Calculated properties

According to DFT-r2SCAN, monoclinic MnTiN2 (space group P2/c) has a G-modulus of 99 GPa and an E-modulus of 253 GPa. At the r2SCAN+rVV10 level, the (10-10) surface of Cs6O(NO3)(N3)3 (space group R-3c) (remark: perhaps lowered by a distortion) shows an E_surf of 0.2 J/m2.